Compound  Space group  System  Method  Remark  Result
Ca3Mg8Rh4  Fm-3m  (111) surface  r2SCAN meta-GGA  -  γ_surf 0.90 J/m²
HfAs₂O₇  P1̄  -  r2SCAN meta-GGA  -  magnetization M 0.00 μ_B/atom
Sc₂SiAs  I4₁/amd  -  r2SCAN meta-GGA  -  E_f -1.19 eV/atom
PrFeGe2  P-1  (010) surface  r2SCAN meta-GGA  -  γ_surf 1.01 J/m²
GdTiNbO₆  P2₁/c  -  HSE06 hybrid DFT  -  theoretical energy band gap 5.04 eV
ordered ZrGe₀.₇₅Si₁.₂₅  Amm2  (001)-oriented surface  r2SCAN meta-GGA  -  γ_surf 1.86 J/m²
Ba6PdGe14Si9O54  P3  -  HSE06 hybrid DFT  -  theoretical band-gap energy (incl. SOC) 4.23 eV
Cu3ZnAl2  P-3m1  -  r2SCAN meta-GGA  -  atomic volume 12.7 Å³/atom
Na₂GaAlSe₄  I4̄2m  (110)-oriented surface  r2SCAN meta-GGA  may be polar  γ_surf 0.94 J/m²
Ta₄Co₃Au₂  I4/mmm  -  r²SCAN, by a search for non-collinear orders  -  net magnetisation with non-collinear spins allowed 5.67 μB per formula unit
Sr₂MnGe₃(PO₄)₆  P1  -  r²SCANh  the magnetic order is undecided  largest local moment 4.23 μ_B; saturation magnetization 0.14 T; min(E_non-FM) − EFM 0.0 meV per magnetic atom
Ta3Sb5O16  P-1  -  r2SCAN meta-GGA  -  atomic volume 13.5 Å³/atom